Task: estimate the r2SCAN+rVV10 result for orthorhombic C14H10CdN6Zn (space group Cccm, orthorhombic).
Answer: E(VB) − E(VB−1) 0.00 eV

Q: What does DFT-r2SCAN give for orthorhombic La12Cu5Sn (space group Immm, orthorhombic)?
A: The number of 5s electrons per tin atom in filled states is 1.4, the EF-referenced center of mass of the occupied Sn 5s partial DOS is -7.15 eV, the number of 5p electrons per tin atom in filled states is 3.0 and the EF-referenced center of mass of the occupied Sn 5p partial DOS is -1.81 eV.

Task: estimate the r2SCAN+rVV10 result for C13H8Br3CuN2O (space group Pc).
Answer: main component Vzz of the EFG tensor at Cu 12.8 ×10²¹ V/m², ηQ(Cu) 0.36, magnitude of the Cu quadrupole coupling constant 67.8 MHz, Cu NQR frequency ν_NQR (highest line) 34.6 MHz, main component Vzz of the EFG tensor at O 14.3 ×10²¹ V/m² and ηQ(O) 0.34

Q: What does r2SCAN+rVV10 give for monoclinic C13H8Cu2N2O5 (space group C2/c, monoclinic)?
A: The effective electron mass at 4° to the a direction is 4.1 mₑ, the electron effective mass along the b axis is 5.5 mₑ and the electron effective mass at 4° from c* is 20 mₑ.